Task: estimate the PBE+D3(BJ) result for orthorhombic tridymite (silicon(IV) oxide) (space group C222_1, #20) ((001) biaxial strain, ε = -1.2%).
Answer: energy relative to the unstrained cell 1.045 meV/atom and mean in-plane stress, positive in tension -1.124 GPa

Q: What does PET-OMAD-S (machine-learned potential) give for Ni3Sn2Bi2 (space group C2/m) (+4.5% biaxial strain in the (001) plane, other dimensions held)?
A: The energy relative to the unstrained cell is 40.79 meV/atom and the mean in-plane stress, positive in tension is 6.719 GPa.

Q: What does SevenNet-0 (machine-learned potential) give for AuFeTe2 (space group Cm, #8) (under uniaxial strain of +4.5% in the [100] direction, other dimensions fixed) (remark: doubtful)?
A: The energy relative to the unstrained cell is 9.885 meV/atom and the uniaxial stress, positive in tension is 2.463 GPa.

Q: What does Buckingham (force field) give for rutile titanium(IV) oxide ((110) biaxial strain, ε = +1.5%)?
A: The energy relative to the unstrained cell is 7.845 meV/atom and the mean in-plane stress, positive in tension is 8.001 GPa.

Q: What does SevenNet-l3i5+D3(BJ) (machine-learned potential) give for rhombohedral lanthanum aluminium oxide (+1% [0001] uniaxial strain)?
A: The energy relative to the unstrained cell is 1.143 meV/atom and the uniaxial stress, positive in tension is 3.351 GPa.

Task: estimate the PET-MAD-S 1.6 (machine-learned potential) result for GeSi5C5Sn (space group Pm, #6) ((001) biaxial strain, ε = -2%).
Answer: energy relative to the unstrained cell 12.04 meV/atom and mean in-plane stress, positive in tension -7.859 GPa

Task: estimate the GGA-PBEsol result for SnSi2Ge3 (space group I-4m2, #119) ((001) biaxial strain, ε = +1%).
Answer: energy relative to the unstrained cell 1.666 meV/atom and mean in-plane stress, positive in tension 1.199 GPa

Q: What does GGA-PBE give for NaBaTiBiO6 (space group F-43m, #216) (-1% [001] uniaxial strain)?
A: The energy relative to the unstrained cell is 1.094 meV/atom and the uniaxial stress, positive in tension is -2.437 GPa.

Q: What does SCAN give for GaPb3 (space group P6_3/mmc, #194) ((0001) biaxial strain, ε = +3%) (remark: doubtful)?
A: The energy relative to the unstrained cell is 11.70 meV/atom.

Q: What does GGA-PBE give for TaIrAl2 (space group I-4m2) (-2.4% uniaxial strain along [110]) (remark: doubtful: it includes the strain energy of another functional's geometry)?
A: The energy relative to the unstrained cell is 12.38 meV/atom.

Task: estimate the GGA-PBEsol result for kyawthuite (BiSbO4) (space group C2/c) (+2% biaxial strain in the (001) plane).
Answer: energy relative to the unstrained cell 6.662 meV/atom and mean in-plane stress, positive in tension 4.188 GPa

Task: estimate the GGA-PBE result for PtPdSi (space group F-43m, #216) ((001) biaxial strain, ε = +3%) (remark: doubtful).
Answer: energy relative to the unstrained cell 16.21 meV/atom

Task: estimate the SevenNet-l3i5+D3(BJ) (machine-learned potential) result for Ge2CO6 (space group C2, #5) ((001) biaxial strain, ε = +1.6%).
Answer: energy relative to the unstrained cell 1.969 meV/atom and mean in-plane stress, positive in tension 1.716 GPa

Task: estimate the PET-OMat-S+D3(BJ) (machine-learned potential) result for Tl2Te5 (space group I4/m, #87) ((110) biaxial strain, ε = +0.8%).
Answer: energy relative to the unstrained cell 0.621 meV/atom and mean in-plane stress, positive in tension 0.364 GPa

Task: estimate the PET-OMAD-S (machine-learned potential) result for IrPtSi2 (space group Pmn21) (+1% uniaxial strain along [100], other dimensions held).
Answer: energy relative to the unstrained cell 1.146 meV/atom and uniaxial stress, positive in tension 2.530 GPa

Task: estimate the PET-OMat-S (machine-learned potential) result for hcp cobalt metal (space group P6_3/mmc, #194) (under biaxial strain of +2.4% in the (0001) plane, other dimensions fixed).
Answer: energy relative to the unstrained cell 15.61 meV/atom and mean in-plane stress, positive in tension 9.303 GPa

Task: estimate the r2SCAN+D3(BJ) result for CsKGe2Br6 (space group Pm, #6) (-2% [100] uniaxial strain).
Answer: energy relative to the unstrained cell 1.019 meV/atom and uniaxial stress, positive in tension -0.450 GPa

Q: What does PET-OMat-S (machine-learned potential) give for AlB3N3P (space group Cm, #8) (-1.5% [001] uniaxial strain)?
A: The energy relative to the unstrained cell is 1.982 meV/atom and the uniaxial stress, positive in tension is -4.993 GPa.

Q: What does LDA give for W2MoSi6 (space group C222, #21) ((001) biaxial strain, ε = -0.5%) (remark: doubtful: it includes the strain energy of another functional's geometry)?
A: The energy relative to the unstrained cell is -0.914 meV/atom.

Task: estimate the PBE+D3(BJ) result for W2Mo2S7Te (space group P3m1, #156) ((0001) biaxial strain, ε = +2.25%).
Answer: energy relative to the unstrained cell 14.63 meV/atom and mean in-plane stress, positive in tension 5.703 GPa

Q: What does MACE-MPA-0 (machine-learned potential) give for rhombohedral divanadium trioxide (under biaxial strain of -3% in the (10-10) plane, other dimensions fixed)?
A: The energy relative to the unstrained cell is 26.22 meV/atom and the mean in-plane stress, positive in tension is -14.28 GPa.

Q: What does GGA-PBEsol give for tellurium (space group Pm-3m, #221) (+3% [110]/[001] shear strain)?
A: The energy relative to the unstrained cell is 0.177 meV/atom and the shear stress is 0.120 GPa.

Task: estimate the GGA-PBE result for cubic strontium titanium trioxide (space group Pm-3m, #221) (+0.5% [001] uniaxial strain).
Answer: energy relative to the unstrained cell 0.218 meV/atom and uniaxial stress, positive in tension 1.299 GPa

Q: What does GGA-PBEsol give for lithium orthogermanate (space group P-1, #2) (under biaxial strain of +2% in the (001) plane, other dimensions fixed)?
A: The energy relative to the unstrained cell is 3.402 meV/atom and the mean in-plane stress, positive in tension is 3.220 GPa.

Task: estimate the MACE-MPA-0 (machine-learned potential) result for TiMoSi2 (space group Pmm2, #25) ((001) biaxial strain, ε = -0.75%) (remark: doubtful: it relaxed to a cell whose proportions differ from the given one's by over 8%).
Answer: energy relative to the unstrained cell 1.609 meV/atom and mean in-plane stress, positive in tension -2.408 GPa

Task: estimate the PBEsol+D3(BJ)-ATM result for hexagonal mercury monoxide (+1.5% [1-100] uniaxial strain).
Answer: energy relative to the unstrained cell 0.451 meV/atom and uniaxial stress, positive in tension 0.596 GPa

Task: estimate the r²SCAN result for MgZn4O5 (space group Imm2, #44) (+2.4% [010] uniaxial strain).
Answer: energy relative to the unstrained cell 2.200 meV/atom and uniaxial stress, positive in tension 2.541 GPa

Task: estimate the CHGNet 0.3.0 (machine-learned potential) result for a sheet of In2GaSe2S (uniaxial ε = +0.75% along the shortest lattice translation).
Answer: energy relative to the unstrained cell 0.112 meV/atom and uniaxial stress, positive in tension 0.106 N/m

Task: estimate the PET-OMat-S+D3(BJ) (machine-learned potential) result for pyrochlore yttrium zirconate ((001) biaxial strain, ε = -0.8%).
Answer: energy relative to the unstrained cell 1.752 meV/atom and mean in-plane stress, positive in tension -2.732 GPa

Task: estimate the SevenNet-0 (machine-learned potential) result for BaTiTe2H2 (space group Pmm2, #25) ((100) biaxial strain, ε = +0.75%).
Answer: energy relative to the unstrained cell 0.706 meV/atom and mean in-plane stress, positive in tension 0.724 GPa

Task: estimate the PET-OMat-S (machine-learned potential) result for NbTiMoN3 (space group Amm2, #38) ((001) biaxial strain, ε = -1.6%).
Answer: energy relative to the unstrained cell 12.36 meV/atom and mean in-plane stress, positive in tension -12.16 GPa

Task: estimate the GGA-PBE result for SnSi4C5 (space group P3m1, #156) ((11-20) biaxial strain, ε = +1%).
Answer: energy relative to the unstrained cell 3.326 meV/atom and mean in-plane stress, positive in tension 4.560 GPa